monoclinic BaTiF5 (No. 15) | r²SCAN+U and HSE06 | static dielectric constant 7.2
trigonal CaIr2P2 (No. 154), free carriers (electrons) | HSE06+SOC | Seebeck coefficient at 900 K (doping 1e+18 per cm³) -86 μV/K | Seebeck coefficient at 900 K (doping 1e+19 per cm³) -205 μV/K | Seebeck coefficient at 900 K (doping 1e+20 per cm³) -330 μV/K | Seebeck coefficient at 900 K (doping 1e+21 per cm³) -157 μV/K
Ba2SnTe3 (P-3m1) | r²SCAN+rVV10 | mean phonon frequency (Ba) 83 cm-1 | mean phonon frequency (Sn) 58 cm-1 | mean phonon frequency (Te) 81 cm-1
rhombohedral ZnAl4As4Se (No. 160) | r2SCAN | static dielectric constant 10.2
monoclinic CuAs2O6 (No. 12), temperature: 300 K | r2SCAN | median free path (heat carriers) 39 nm | median speed (heat carriers) 3.9 km/s | median lifetime (heat carriers) 9.7 ps
orthorhombic ordered Mg0.5Cd0.5Te (No. 31), free carriers (electrons) | r²SCAN+SOC | highest power factor over relaxation time (300 K) 1.6 ×10¹⁰ W/(m K² s) | highest power factor over relaxation time (600 K) 7.1 ×10¹⁰ W/(m K² s) | highest power factor over relaxation time (900 K) 20 ×10¹⁰ W/(m K² s)
tetragonal KMgAs (No. 129) | r²SCAN+rVV10 | volume 26.3 Å³ per atom
monoclinic YAgMgTe3 (No. 11), hole carriers | r²SCAN+SOC (remark: The undoped crystal's own electrons and holes change the coefficient by 10 μV/K or more up to 10¹⁸ per cm³ at 600 K and up to 10¹⁹ at 900 K, and the second set's often at heavier doping and lower temperature too. Those values, of which some even have their sign reversed, hang on the gap, and on giving electrons and holes the same relaxation time. r2SCAN usually makes a gap too narrow. HSE06 gives these bands a gap of 0.89 eV) | Seebeck coefficient at 900 K (doping 1e+18 per cm³) -75 μV/K | Seebeck coefficient at 900 K (doping 1e+19 per cm³) 364 μV/K | Seebeck coefficient at 900 K (doping 1e+20 per cm³) 246 μV/K | Seebeck coefficient at 900 K (doping 1e+21 per cm³) 107 μV/K